First-principles data

GaN, F interstitial (F_i), q = +1, defect density 1×10²⁰ cm⁻³, without phonon-carrier scattering, orientational average | r²SCAN + T-matrix and Boltzmann transport (remark: this method missed its lab check on dopants that give free carriers; the defect's scattering is probably a little low; rough, as an atom is too loosely held to be harmonic; its structure depends on the supercell's size) | relative reduction in κ_ph (300 K) 57 % | defect contribution to the thermal resistivity at 300 K 5.5 m K/kW
reaction of HF with Ga(OH)F(H2O)–NHGa(OH)2(H2O) (model compound for GaN) that cleaves the Ga–N linkage in aqueous solution, pathway with the entering group first bound to the metal, at 1 M etchant with 3 more explicit waters | r²SCAN-D4/SMD//B3LYP-D4 (remark: this method missed its lab check; the metal has fewer neighbors than in many solids, so may react far more easily than its film; the metal may hold too few waters; ωB97M-V's barriers on metals are below measured ones; forms with a further bridge, which can be much lower, were left out) | Gibbs free energy barrier at 25 °C (largest rise from the reactants or any preceding minimum) 66.1 kJ mol⁻¹ | log10 of the Eyring rate constant per bond (s⁻¹) at 25 °C and 1 M etchant 1.2
Ti diffusion along the coincidence interface of Mo(110) with β-Si3N4(0001), matched at 15:2 surface cells, rotated by 19.5°, Si3N4 strained by 3.6% and 1.5% | RPBE (remark: the same calculation in r2SCAN missed its lab check; an idealized interface) | segregation energy from the energetically most favorable site in bulk molybdenum (negative if exothermic) -0.59 eV
non-crystalline In–Ga–Zn oxide with [In]:[Ga]:[Zn] = 2:3:1, O atom (bonded to 2 In and 1 Ga; 3.43 Å from the defect) at interstitial H (charge -1; as a hydroxyl; nearest metals Ga at 2.3 Å, Ga at 2.3 Å, Ga at 2.7 Å, In at 2.8 Å and In at 2.9 Å) | HSE06 on r²SCAN geometries (remark: such values missed their lab check; a learned potential made the glass; metals trap two of the electrons, and in HSE06 such forms are almost never as stable as charge +1) | C_Q(¹⁷O) 5.55 MHz